Calculated properties

AlRh₂Si [Cmcm, no. 63] by DFT (r2SCAN) -> DOS at the Fermi level 0.31 per eV per atom
MnNbTi [I4mm, no. 107] by DFT (r2SCAN) -> DOS at the Fermi level 0.94 per eV per atom
Mg₂Y₃ [R3̄c, no. 167] by DFT (r2SCAN) -> DOS at the Fermi level 1.00 per eV per atom
PtIrMo₂ [Pmm2, no. 25] by DFT (r2SCAN) -> DOS at the Fermi level 0.51 per eV per atom